DFT results

We ran DFT-r2SCAN on a Ga atom (neighbours O at 1.82, 1.82, 1.82 and 1.95 Å; nearest metal Ga at 3.00 Å; 2.41 Å from the defect) at interstitial H (charge +1; as a hydroxyl; nearest metals Ga at 2.4 Å, Ga at 2.4 Å, Ga at 2.4 Å, Ga at 2.5 Å and Ga at 2.9 Å) in amorphous Ga-Zn oxide (Ga:Zn = 5:1) (remark: such values missed their lab check; a learned potential made the glass) and found that its ⁷¹Ga NMR quadrupolar coupling parameter C_Q is 28.0 MHz and its quadrupolar asymmetry is 0.61.
When Mg on Al's site next to Si on Al's site in rhombohedral LaAlO3 (space group R-3c) (in its lowest form at each charge) is calculated with DD-r2SCAN (remark: not checked against measurements), the (2+/1+) defect level above the top of the valence band is 0.51 eV.
When TS2 (Si–Ge hydrolysis by H2O, SiGe model cluster Si(OH)3-Ge(GeH3)3, aqueous phase) (3 further explicit waters, in pure water, associative path; at this point: Si-Ge breaks) is calculated with B3LYP-D4/C-PCM, the Si–Ge distance to the leaving group is 3.026 Å and the modulus of the imaginary frequency ω_i is 75 cm^-1.
We ran r2SCAN molecular dynamics on a recoiling W atom in WS2 (2H polytype, bonded to 6 S, 150-atom cell at 0 K, at r2SCAN+rVV10's lattice, kicked about 3° off the line of one of its bonds, away from that neighbour, 42° from pointing at a bonded neighbour, 47° from the c axis, on a line that passes 1.3 Å from the S atom 3.8 Å ahead) (remark: not checked against measurements) and found that its E_stored (relaxed defects, E_PKA = 20.6 eV) is 9.55 eV.
When diffusion of the pair of substitutional Ti and a vacancy on Al sites along the Σ3 (112)[1-10] symmetric tilt grain boundary in L12 Al3Sc is calculated with RPBE (remark: not checked against measurements; not relaxed in its magnetic state), the defect segregation energy with respect to bulk Al3Sc (negative = bound) is -1.22 eV.
When Mn at the Σ9 (221)[1-10] symmetric tilt grain boundary in bcc Mo (one solute atom per 0.89 nm²) is calculated with RPBE (remark: the same calculation in r2SCAN missed its lab check), the solute segregation energy to the lowest-energy site from a substitutional site in bulk Mo (negative if bound) is -1.11 eV.
We ran DFT-r2SCAN on vacancy-mediated migration of Bi in trigonal Ta2N (space group P-31m) (on Ta's site, paired with a vacancy of Ta) and found that its Bader charge on Bi at the saddle point is 0.09 e, its transition-state bismuth magnetic moment is 0 Bohr magnetons, its relaxation volume ΔV_rel at the transition state is 8.0 Å³, its nearest bismuth-nitrogen distance at the transition state is 2.34 Å and its nearest bismuth-tantalum distance at the transition state is 2.86 Å.
We ran DFT-HSE06 on a vacancy–P defect pair (V_C–P_Si) in 4H-SiC (space group P6_3mc) (on the quasi-cubic site of C and the quasi-cubic site of Si, net spin 1 μB at charge +2 and 0 μB at charge +1, in a metastable form at charge +1) (remark: such values missed their lab check) and found that its photoluminescence linewidth at 0 K for recombination of a conduction-band electron with the defect in charge state +2 is 0.38 eV and its photoluminescence linewidth at 0 K for recombination of a valence-band hole with the defect in charge state +1 is 0.39 eV.
We ran optB88-vdW//rev-vdW-DF2 on the conversion of adsorbed H2O to adsorbed OH plus adsorbed hydrogen on Rh(211) covered beforehand by 1.7 hfac per nm² (1.78 nm² cell, hfac: hexafluoroacetylacetonate) (remark: not checked against measurements; the layer rearranges into a lower form than its reference; the layer has a lower arrangement that the search missed; the search may have missed a lower arrangement of the layer) and found that its surface reaction energy ΔE, each adsorbate in its own cell is -0.06 eV.
We ran HISS on a Ni substitutional on B in c-BN (net spin 3 μB at charge 0 and 2 μB at charge -1) and found that its generalised configuration coordinate offset ΔQ between the 0 and -1 charge states is 0.68 amu^½ Å and its largest single-atom relaxation between charge states 0 and -1 is 0.09 Å.
When the aqueous oxidation of the Si-Si bond of SiH-Si at a corner of a ten-atom cage cut from silicon and capped with H, as on a (111) face (a cluster model of silicon) by H2O2 with F⁻ (3 further explicit waters, etchant at 1 mol/L, its parts already together, multistep oxidation) is calculated with PBE0-D3(BJ)/SMD//B3LYP-D4 (remark: this method missed its lab check; the change with temperature is unreliable), the log₁₀(k_TST/s⁻¹) per bond (80 °C, [preassociated etchant] = 1 M) is -2.7.
When the aqueous cleavage of the Sn-O bond of Sn(OH)3-OZn(OH)(H2O)2 (a cluster model of an oxide of In, Ga, Zn or Sn, such as IGZO or ITO) by oxalic acid (3 further explicit waters, etchant at 1 mol/L, an alternative to the lowest path found, a path on which the metal first binds the new group) is calculated with PBE0-D3(BJ)/SMD//B3LYP-D4 (remark: this method missed its lab check; the metal has fewer neighbors than in many solids, so may react far more easily than its film; the metal may hold too few waters; ωB97M-V's barriers on metals are below measured ones; forms with a further bridge, which can be much lower, were left out), the ΔG‡ at 25 °C (maximum rise in G from the reactants or any prior minimum) is 40.3 kJ mol⁻¹.
We ran HSE06-D3(BJ)//r2SCAN+rVV10 with a ωB97M-V cluster correction on the etch step (*Si)3Si• + PF5(g) → (*Si)3SiF + PF4(g) (the dangling bond taking F from PF5) on Si(111) capped by a monolayer of F, one on each topmost Si (1.15 nm² cell) (remark: r2SCAN+rVV10 missed its lab check on barriers; a structure isn't fully relaxed; semilocal DFT tends to lower or remove radicals' barriers) and found that its E_TS relative to the separated reactants is 0.85 eV.
When an O atom (bonded to 2 Ga and 1 Zn; 2.80 Å from the defect) at interstitial H (charge -1; as H on metal; nearest metals Zn at 1.7 Å, Zn at 1.8 Å, Zn at 1.9 Å, Zn at 2.6 Å and Zn at 3.3 Å) in amorphous Ga-Zn mixed oxide with a molar Ga-to-Zn ratio of 1:2 is calculated with HSE06 on r2SCAN geometries (remark: such values missed their lab check; a learned potential made the glass; usually not the lowest form at this charge), the ¹⁷O QCC (C_Q) is 4.87 MHz.
When an F atom (in F5Mo; bonded to Mo; F-Mo 1.85 Å) of reacted MoF6 (split into F5Mo (on O and Sn) and F (on Sn)) on SnO2(110) (rutile, clean surface) (coverage 0.78 per nm²) is calculated with r2SCAN+rVV10 (remark: other products may be lower), the height relative to the topmost heavy atom of the surface before adsorption is 3.1 Å.
When a C atom (in CO; bonded to O, and to 2 W of the surface) of the adsorbed product of the step Co(C5H5)(CO)* → Co(C5H5)* + CO* (earlier: CoCp(CO)2 dissociates at its bond to CO) on bare W(110) slab (coverage 0.88 per nm²) is calculated with r2SCAN+rVV10 (remark: the product may have lower forms), the bond distance R(C–O) is 1.21 Å, the d_min(C_ads–W_surf) is 1.98 Å, the maximum bond length r_max(C–W_surf) is 2.26 Å and the height relative to the topmost heavy atom of the surface before adsorption is 1.6 Å.